First-principles data

Calculations on Cd4Hg2SSe5 in P3m1, no. 156 with DFT-r2SCAN (remark: doubtful: the gap is so narrow that the bands may be inverted) yield a directional harmonic mean hole mass ⟨1/mh*⟩⁻¹ of 0.133 m0.

Calculations on KLaTi2O6 in Amm2, no. 38 with DFT-PBE yield a volume of 12 A^3/atom.